Calculated properties

Holes in SiC (space group P63mc) was studied in HSE06 + SOC, where its Seebeck coefficient at 300 K (doping 1e+18 per cm³) equals 600 μV/K, its Seebeck coefficient at 300 K (doping 1e+19 per cm³) equals 402 μV/K, its Seebeck coefficient at 300 K (doping 1e+20 per cm³) equals 210 μV/K and its Seebeck coefficient at 300 K (doping 1e+21 per cm³) equals 65 μV/K. Within HSE06 + SOC, holes in LuNbO4 (space group C2/m) (remark: The holes are so heavy that they may hop rather than move in bands, which the calculation assumes) is found to have a Seebeck coefficient at 300 K (doping 1e+18 per cm³) of 828 μV/K, a Seebeck coefficient at 300 K (doping 1e+19 per cm³) of 630 μV/K, a Seebeck coefficient at 300 K (doping 1e+20 per cm³) of 432 μV/K and a Seebeck coefficient at 300 K (doping 1e+21 per cm³) of 233 μV/K. Holes in SrInAs (space group Pnma) was studied in r2SCAN + SOC (remark: The undoped crystal's own electrons and holes change the coefficient by 10 μV/K or more up to 10²⁰ per cm³ at 300 K, up to 10²⁰ at 600 K and up to 10²⁰ at 900 K, and the second set's often at heavier doping and lower temperature too. Those values, of which some even have their sign reversed, hang on the overlap, and on giving electrons and holes the same relaxation time. r2SCAN can close a real gap. HSE06 gives these bands no gap), where its Seebeck coefficient at 300 K (doping 1e+20 per cm³) equals -3 μV/K. N-type conduction in low-temperature Ru2Ge3 was studied in HSE06 hybrid DFT, where its Seebeck coefficient at 300 K (doping 1e+18 per cm³) equals -647 μV/K, its Seebeck coefficient at 300 K (doping 1e+19 per cm³) equals -449 μV/K, its Seebeck coefficient at 300 K (doping 1e+20 per cm³) equals -255 μV/K and its Seebeck coefficient at 300 K (doping 1e+21 per cm³) equals -92 μV/K. Positive charge carriers (holes) in Ba2ZnAsN (space group P21/m) was studied in r2SCAN + SOC (remark: The undoped crystal's own electrons and holes change the coefficient by 10 μV/K or more up to 10¹⁸ per cm³ at 900 K, and the second set's often at heavier doping and lower temperature too. Those values hang on the gap, and on giving electrons and holes the same relaxation time. r2SCAN usually makes a gap too narrow. HSE06 gives these bands a gap of 1.31 eV), where its Seebeck coefficient at 300 K (doping 1e+21 per cm³) equals 10 μV/K. N-type conduction in CaS3O10 (space group P21/c) was studied in HSE06 + SOC, where its Seebeck coefficient at 300 K (doping 1e+21 per cm³) equals 2 μV/K. N-type conduction in alpha-FeP4 was studied in r2SCAN + SOC (remark: The undoped crystal's own electrons and holes change the coefficient by 10 μV/K or more up to 10¹⁸ per cm³ at 900 K, and the second set's often at heavier doping and lower temperature too. Those values hang on the gap, and on giving electrons and holes the same relaxation time. r2SCAN usually makes a gap too narrow), where its Seebeck coefficient at 300 K (doping 1e+21 per cm³) equals -88 μV/K. Within HSE06 + SOC, positive charge carriers (holes) in LaAgO2 (space group P63/mmc) is found to have a Seebeck coefficient at 300 K (doping 1e+18 per cm³) of 770 μV/K, a Seebeck coefficient at 300 K (doping 1e+19 per cm³) of 572 μV/K, a Seebeck coefficient at 300 K (doping 1e+20 per cm³) of 374 μV/K and a Seebeck coefficient at 300 K (doping 1e+21 per cm³) of 175 μV/K. Positive charge carriers (holes) in Ba2LaSnS5 (space group Cmc21) was studied in HSE06 + SOC, where its Seebeck coefficient at 300 K (doping 1e+18 per cm³) equals 2 μV/K, its Seebeck coefficient at 300 K (doping 1e+19 per cm³) equals 2 μV/K and its Seebeck coefficient at 300 K (doping 1e+20 per cm³) equals 1 μV/K. Within HSE06 + SOC, holes in Ba3Bi2MgO9 (space group P-3m1) is found to have a Seebeck coefficient at 300 K (doping 1e+18 per cm³) of 740 μV/K, a Seebeck coefficient at 300 K (doping 1e+19 per cm³) of 542 μV/K, a Seebeck coefficient at 300 K (doping 1e+20 per cm³) of 345 μV/K and a Seebeck coefficient at 300 K (doping 1e+21 per cm³) of 161 μV/K. Positive charge carriers (holes) in Lu2O2(O2) (space group C2/m) was studied in HSE06 + SOC, where its Seebeck coefficient at 300 K (doping 1e+18 per cm³) equals 649 μV/K, its Seebeck coefficient at 300 K (doping 1e+19 per cm³) equals 451 μV/K, its Seebeck coefficient at 300 K (doping 1e+20 per cm³) equals 254 μV/K and its Seebeck coefficient at 300 K (doping 1e+21 per cm³) equals 86 μV/K. Within HSE06 + SOC, n-type conduction in BaMgSnSb2 (space group Cmc21) is found to have a Seebeck coefficient at 300 K (doping 1e+18 per cm³) of -3 μV/K. Positive charge carriers (holes) in Ag4CdSi2S7 (space group Cc) was studied in r2SCAN + SOC, where its Seebeck coefficient at 300 K (doping 1e+21 per cm³) equals 26 μV/K. Within r2SCAN + SOC, electrons in Mo2TeSe2S (space group P3m1) (remark: The undoped crystal's own electrons and holes change the coefficient by 10 μV/K or more up to 10²⁰ per cm³ at 300 K, up to 10²⁰ at 600 K and up to 10²⁰ at 900 K, and the second set's often at heavier doping and lower temperature too. Those values, of which some even have their sign reversed, hang on the overlap, and on giving electrons and holes the same relaxation time. r2SCAN can close a real gap. HSE06 gives these bands no gap) is found to have a Seebeck coefficient at 300 K (doping 1e+19 per cm³) of 17 μV/K and a Seebeck coefficient at 300 K (doping 1e+21 per cm³) of -8 μV/K. Within HSE06 + SOC, positive charge carriers (holes) in Ca(HF2)2 (space group Fddd) (remark: The holes are so heavy that they may hop rather than move in bands, which the calculation assumes) is found to have a Seebeck coefficient at 300 K (doping 1e+18 per cm³) of 742 μV/K, a Seebeck coefficient at 300 K (doping 1e+19 per cm³) of 544 μV/K, a Seebeck coefficient at 300 K (doping 1e+20 per cm³) of 348 μV/K and a Seebeck coefficient at 300 K (doping 1e+21 per cm³) of 175 μV/K. Positive charge carriers (holes) in SnS2 (space group Fd-3m) was studied in HSE06 + SOC, where its Seebeck coefficient at 300 K (doping 1e+18 per cm³) equals 741 μV/K, its Seebeck coefficient at 300 K (doping 1e+19 per cm³) equals 543 μV/K, its Seebeck coefficient at 300 K (doping 1e+20 per cm³) equals 346 μV/K and its Seebeck coefficient at 300 K (doping 1e+21 per cm³) equals 158 μV/K. Holes in Ge5As2Te8 (space group P-3m1) was studied in HSE06 + SOC, where its Seebeck coefficient at 300 K (doping 1e+21 per cm³) equals 29 μV/K. Electrons in ZrGeTe (space group P4/nmm) was studied in r2SCAN + SOC (remark: The undoped crystal's own electrons and holes change the coefficient by 10 μV/K or more up to 10²¹ per cm³ at 300 K, up to 10²¹ at 600 K and up to 10²¹ at 900 K, and the second set's often at heavier doping and lower temperature too. Those values, of which some even have their sign reversed, hang on the overlap, and on giving electrons and holes the same relaxation time. r2SCAN can close a real gap. HSE06 gives these bands no gap), where its Seebeck coefficient at 300 K (doping 1e+18 per cm³) equals 0 μV/K, its Seebeck coefficient at 300 K (doping 1e+19 per cm³) equals 0 μV/K and its Seebeck coefficient at 300 K (doping 1e+20 per cm³) equals 0 μV/K. N-type conduction in Zn4In2O7 (space group P63/mmc) was studied in r2SCAN + SOC, where its Seebeck coefficient at 300 K (doping 1e+20 per cm³) equals -31 μV/K. Within HSE06 + SOC, n-type conduction in Cu2ZrTe2Se (space group C2/m) is found to have a Seebeck coefficient at 300 K (doping 1e+21 per cm³) of -15 μV/K. Within HSE06 + SOC, n-type conduction in Ba3YInS6 (space group R-3c) is found to have a Seebeck coefficient at 300 K (doping 1e+21 per cm³) of -72 μV/K. N-type conduction in C14H8Li2O4 (space group P21/c) was studied in HSE06 + SOC, where its Seebeck coefficient at 300 K (doping 1e+21 per cm³) equals -93 μV/K. Within HSE06 + SOC, n-type conduction in antiperovskite Sc3PbB is found to have a Seebeck coefficient at 300 K (doping 1e+18 per cm³) of 15 μV/K, a Seebeck coefficient at 300 K (doping 1e+19 per cm³) of 14 μV/K, a Seebeck coefficient at 300 K (doping 1e+20 per cm³) of 5 μV/K and a Seebeck coefficient at 300 K (doping 1e+21 per cm³) of -27 μV/K. N-type conduction in beta-SnB4O7 was studied in r2SCAN + SOC, where its Seebeck coefficient at 300 K (doping 1e+21 per cm³) equals -16 μV/K. Within HSE06 + SOC, positive charge carriers (holes) in BaCa2S3 (space group P-3m1) is found to have a Seebeck coefficient at 300 K (doping 1e+21 per cm³) of 59 μV/K. Electrons in Al4SiC4 (space group P63mc) was studied in HSE06 + SOC, where its Seebeck coefficient at 300 K (doping 1e+18 per cm³) equals -456 μV/K, its Seebeck coefficient at 300 K (doping 1e+19 per cm³) equals -262 μV/K, its Seebeck coefficient at 300 K (doping 1e+20 per cm³) equals -100 μV/K and its Seebeck coefficient at 300 K (doping 1e+21 per cm³) equals -25 μV/K. N-type conduction in CdC6O4Cl2·3H2O (space group C2/c) was studied in HSE06 + SOC, where its Seebeck coefficient at 300 K (doping 1e+21 per cm³) equals -92 μV/K. N-type conduction in C4H10CaN2O10 (space group C2/c) was studied in r2SCAN + SOC (remark: The electrons are so heavy that they may hop rather than move in bands, which the calculation assumes), where its Seebeck coefficient at 300 K (doping 1e+21 per cm³) equals -117 μV/K. Positive charge carriers (holes) in Cu2ZnGeSe2S2 (space group Fmm2) was studied in HSE06 + SOC, where its Seebeck coefficient at 300 K (doping 1e+18 per cm³) equals 454 μV/K, its Seebeck coefficient at 300 K (doping 1e+19 per cm³) equals 262 μV/K, its Seebeck coefficient at 300 K (doping 1e+20 per cm³) equals 108 μV/K and its Seebeck coefficient at 300 K (doping 1e+21 per cm³) equals 64 μV/K. Within r2SCAN + SOC, holes in Ta2NiSe5 (space group Cmcm) (remark: The undoped crystal's own electrons and holes change the coefficient by 10 μV/K or more up to 10²⁰ per cm³ at 300 K, up to 10²¹ at 600 K and up to 10²¹ at 900 K, and the second set's often at heavier doping and lower temperature too. Those values, of which some even have their sign reversed, hang on the overlap, and on giving electrons and holes the same relaxation time. r2SCAN can close a real gap) is found to have a Seebeck coefficient at 300 K (doping 1e+18 per cm³) of -2 μV/K and a Seebeck coefficient at 300 K (doping 1e+19 per cm³) of 0 μV/K. Electrons in Ba(BF4)(PF6) (space group P-62m) was studied in r2SCAN + SOC, where its Seebeck coefficient at 300 K (doping 1e+21 per cm³) equals -10 μV/K. N-type conduction in Li2La2Si3 (space group Cmcm) was studied in r2SCAN + SOC (remark: The undoped crystal's own electrons and holes change the coefficient by 10 μV/K or more up to 10²⁰ per cm³ at 300 K, up to 10²¹ at 600 K and up to 10²¹ at 900 K, and the second set's often at heavier doping and lower temperature too. Those values hang on the overlap, and on giving electrons and holes the same relaxation time. r2SCAN can close a real gap), where its Seebeck coefficient at 300 K (doping 1e+18 per cm³) equals -14 μV/K and its Seebeck coefficient at 300 K (doping 1e+19 per cm³) equals -14 μV/K.